Within HSE06, defect complex of an oxygen vacancy and an added hydrogen atom near the a-Al2O3/a-InGa3Zn2O8 heterointerface (5.2 Å into the a-Al2O3 from interface 1) (remark: one site in one model; not checked against measurements) is found to have a detachment energy of hydrogen as a free atom, with the charge state staying at +1 of 3.92 eV. Within r²SCAN+rVV10, O3 adsorbate on a clean bixbyite In2O3(111) slab (molecular adsorbate, areal density 0.56 nm⁻²) (remark: the program warned about an electronic state; at best metastable, as a reacted form is lower in r2SCAN+rVV10) is found to have an adsorption-induced deformation energy of the surface of 1.18 eV, an adsorbate preparation energy of 0.42 eV, an adsorbate-surface interaction energy E_int at the adsorbed geometry of -2.81 eV, a nonlocal dispersion contribution to the adsorption energy of -0.23 eV, a ΔZPE_ads of 0.02 eV and a highest harmonic vibrational frequency of the adsorbate of 1109 cm-1.